Simulation summary

AgNO2 (Imm2), sheet, 1L
functional: rVV10
energy of cleavage: 0.57 J/m²

Al9Nb3Ti4 (P4/mmm), substitutional Mn impurity at the Ti site (Mn_Ti) (site 2 of 3), on 1 of 8 sublattice sites
functional: PET-OMat-S (machine-learned potential)
substitution energy E_sub: 0.69 eV

HfSi8Ti2Zr (C2), substitutional As impurity at the Si site (As_Si) (site 4 of 6), on 1 of 24 sublattice sites
functional: DFT (PBEsol)
remark: doubtful: it relaxed to a cell whose proportions differ from the given one's by over 8%
mean density of states in a window of roughly ±0.4 eV centred on EF: 0.310 states/eV per atom

AgAlAu(11-20) surface (R3m), 4.4-Å-thick slab
functional: r²SCAN+rVV10
remark: doubtful: it includes the strain energy of another functional's geometry
surface energy per unit area: 1.31 J/m²

β-N4Si3(0001) surface, 5.8-Å-thick slab
functional: PBEsol+D3
remark: doubtful: it includes the strain energy of another functional's geometry
surface energy per unit area: 3.12 J/m²
lab value: N4Si3 (phase not stated): mean surface energy = 1.8 J/m² (clean powder)

ISbSe (Pnma), substitutional P impurity at the Se site (P_Se), on 1 of 8 sublattice sites
functional: PBE+D3(BJ)
unit cell dimension a: 8.640 Å
length of lattice vector b: 4.069 Å
cell length c: 10.40 Å
doped-site bond distance d_avg, averaged over the 3 nearest neighbours: 2.623 Å
change in average atomic volume: -1.049 %

EuZn3(110) surface (Fm-3m), 4.7-Å-thick slab
functional: DFT (PBEsol)
calculated bandgap: 0.00 eV

anatase-type O2Zr(110) surface, 7.0-Å-thick slab
functional: DFT (PBEsol)
valence band maximum below the vacuum level: 5.83 eV